DFT results

According to PBEsol on HSE06 geometries, the mean line of the regular Hf atoms inside the amorphous HfO2 in a stack of a-HfO2-coated a-In2O3 (remark: one small model of the interface; the frozen core made Hf's shifts 21% too large in test molecules) has a standard deviation over atoms of the initial-state Hf 4f shift of 0.19 eV.